Simulation summary

formula  space group  case  method  remark  result  experiment
NiPt₇  Fm3̄m  collinear AFM, moments changing sign from one (001) plane to the next  PBEsol  -  density 20.31 g/cm³; mean distance to the nearest neighbour 2.737 Å  -
Ti2Ta2SSe7  P3m1  -  r2SCAN+D3(BJ)  -  density 6.697 g/cm³; mean distance to the nearest neighbour 2.546 Å; lattice constant a 3.493 Å; lattice constant c 24.46 Å; mean distance from the Ti site to its 6 nearest neighbours 2.537 Å  -
CrFeMn₂  Fm3̄m  -  r2SCAN  doubtful  density 7.202 g/cm³; mean distance to the nearest neighbour 2.536 Å; lattice constant a 5.856 Å; mean distance from the Fe site to its 8 nearest neighbours 2.536 Å  -
P (phosphorus)  P4₂/mnm  -  r2SCAN+D3(BJ)  -  density 2.816 g/cm³; mean distance to the nearest neighbour 2.048 Å; lattice constant a 3.511 Å; mean distance from the P site to its first shell of neighbours 2.048 Å  P (white (cubic), I-43m): density 1.83 g/cm³